Na2GeTeO6 [R-3, rhombohedral] was studied in DFT-r2SCAN, where its hole mass (harmonic mean over directions) equals 2.250 m_e.